formula & symmetry & theory & offset of the lowest direct gap above the band gap computed with DD-r²SCANH [eV] \\
\hline
ordered Sc$_{0.25}$Ga$_{0.75}$N & Pm$\bar{3}$m & DD-r²SCANH with spin-orbit coupling & 0.00 \\
SnO$_2$ & P$\bar{3}$m1 & DD-r²SCANH with spin-orbit coupling & 0.05 \\